PBEsol gives Ga substituting for Si (site 4 of 4) in WSi4C5 (space group R3m) (1 in 16) (remark: doubtful: the cells may differ in a second way, such as a distortion that only some of them made, so their differences needn't come from the stated change) a N(E) within ~0.4 eV of E<sub>F</sub> of 0.224 states/eV per atom.
r²SCAN+SOC gives a neutral Al monovacancy in AlCa<sub>2</sub>Rh<sub>3</sub> (space group R-3m, #166) (24-atom simulation cell) a N(E) within ~0.4 eV of E<sub>F</sub> of 0.652 states/eV per atom.
r²SCAN gives the (100) facet of AgLaMgSi<sub>2</sub> (space group I-4m2, #119) (8.5 Å thick layer) a surface energy σ of 1.3 J m-2.
PBEsol predicts that AlFe<sub>3</sub>InSi<sub>3</sub> (space group P-1, #2) has a volume per atom of 13 Å3/atom.
PBEsol predicts that a substitutional Sn impurity at the Ga site (site 5 of 7) in ordered Ga<sub>0.875</sub>Al<sub>0.125</sub>Sb (space group Cm, #8) (1 out of 21) has a calculated E<sub>gap</sub> (HOMO-LUMO) of 0.000 eV.
r²SCAN+rVV10 predicts that Ba<sub>3</sub>O<sub>9</sub>SrTa<sub>2</sub> (space group P-3m1, #164) has a calculated largest spacing between adjacent energy levels near the Fermi level of 4.021 eV and a calculated E<sub>gap</sub> (HOMO-LUMO) of 4.021 eV.
PBEsol predicts that In7P4As3 (space group Cm) has a compression modulus of 62 GPa.
rVV10 predicts that a two-dimensional crystal of S<sub>3</sub>Sb<sub>2</sub> (space group P2<sub>1</sub>/m, #11) (3 layers thick) has a cleavage energy E<sub>cl</sub> of 0.4 J m-2.